DFT results

amorphous HfO2 with 6.7 OH groups/nm², C atom (in CH4AlO; bonded to 3 H and Al) of the adsorbed product of the step O-AlMe2* + H2O → O-AlMe(OH)* + CH4 (earlier: AlMe3 monomer binds at O-H and loses Me as CH4), adsorbate coverage of 0.84 per nm²
functional: HSE06 ΔSCF on r²SCAN+rVV10 geometries
remark: not checked against measurements; one small patch, and a learned potential made the glass; the product may have lower forms
C 1s photoelectron binding-energy shift ΔEb, taking C bonded to 3 H and Al in gaseous (CH3)3Al as zero: -1.26 eV

amorphous SiO2 with 2.1 OSiMe3 and 2.1 OH per nm², C atom (in C6H10; bonded to 3 H and C; one of 2 alike) of reacted 3-hexyne (turned into C7H13 (with CH3 from the slab, on Si)), coverage 0.69 per nm²
functional: HSE06 ΔSCF on r²SCAN+rVV10 geometries
remark: not checked against measurements; one small patch, and a learned potential made the glass; the surface is metastable, as it has a lower form; other products may be lower
core-level C 1s binding-energy shift (relative to C bonded to 3 H and C in gaseous hexyne): -1.07 eV